Calculated properties

PBEsol+D3(BJ) predicts that a neutral Ga monovacancy (VGa) (site 1 of 2) in GaIn₂N₃ (No. 156) (36-site supercell) (remark: doubtful: the moment doesn't fit the electron count, so bands are partly filled on this k-mesh) has a total magnetic moment per cell of 2.75 Bohr magnetons and a maximum local spin moment of 0.235 Bohr magnetons.
HSE06@PBE gives a two-dimensional structure of BiSb₃Sn₂Te₈ (No. 8) (2-layer) a computed minimum direct band gap of 0.603 eV.